formula & space group & system & method & remark & surface energy [J m-2] \\
\hline
CoPTe & Pmn21 & (100) surface, 9.0 Å film & DFT-LDA & doubtful: it includes the strain energy of another functional's geometry & 1.20 \\
scheelite-type calcium molybdate (001) surface & No. 88 & 11.3 Å slab & SevenNet-l3i5 (machine-learned potential) & - & 0.38 \\
Cu8In & I4/mmm & (100) surface, 3.9 Å film & hybrid DFT (HSE06) & doubtful: it includes the strain energy of another functional's geometry & 1.44 \\
platinum telluride Pt2Te & No. 194 & (0001) slab, 8.7 Å slab & SevenNet-l3i5 (machine-learned potential) & - & 1.84 \\
Pb2BaF5I (100) surface & No. 129 & 9.0 Å slab & DFT (PBEsol) & - & 0.49 \\
CsAgCl2 & P4/nmm & (001) surface, 9.7 Å film & r2SCAN+D4 & doubtful: it includes the strain energy of another functional's geometry & 0.13 \\
strontium scandium arsenide SrScAs & No. 139 & (100) slab, 6.6 Å slab & r2SCAN+SOC & doubtful: it includes the strain energy of another functional's geometry & 0.85 \\
intermetallic La6RhCo2 (11-20) surface & No. 162 & 7.0 Å slab & hybrid DFT (HSE06) & doubtful: it includes the strain energy of another functional's geometry & 0.85 \\
intermetallic Pd2AuZn (110) surface & No. 225 & 11.0 Å slab & vdW-DF3-opt1 & doubtful: it includes the strain energy of another functional's geometry & 1.45 \\
intermetallic V5Au (100) surface & No. 65 & 4.4 Å slab & MACE-MPA-0 (machine-learned potential) & - & 2.08 \\
intermetallic Au4In (100) surface & No. 87 & 9.9 Å slab & DFT (PBEsol) & - & 1.00 \\
intermetallic Y3CuZn2 (101) surface & No. 123 & 9.9 Å slab & DFT (r2SCAN) & - & 1.38 \\